Calculated properties

- FeBe4Si (F-43m): r²SCAN K_0 186 GPa
- CuAl₂SbO₆ (C2/m): r2SCAN+rVV10 calculated smallest direct gap 2.24 eV
- MoCrInC (molybdenum chromium indium carbide) (P-6m2): GGA-PBEsol (remark: the magnetic order is undecided) magnetization M 0.00 μ_B/atom
- ScF₃ (scandium fluoride) (P6₃22): r²SCAN calculated band gap 7.24 eV
- Ag₂BiIO₆ (C2/m): r2SCAN+rVV10 crystallographic density D_x 8.05 g/cm³, E_hull (compound itself excluded from the hull) 29 meV/atom, crystal binding energy relative to isolated atoms 3.32 eV per atom
- Li₃Fe₂O₅ (lithium iron oxide) (Cm), double counting: following, bands: pbesol, kelvin: 600: PBEsol+DMFT at 600 K, paramagnetic calculated energy gap of the paramagnetic state from dynamical mean-field theory 0.0 eV, largest screened local moment along one axis from paramagnetic DMFT 4.59 μ_B, highest DMFT-calculated instantaneous local moment along the quantization axis 4.63 μ_B
- intermetallic CsBaBi (P-62m): r2SCAN+rVV10 heat of formation -0.85 eV per atom
- Sb₂As₂Te₃ (R-3m), (10-14) slab: r2SCAN+D4 γ_surf 0.35 J m-2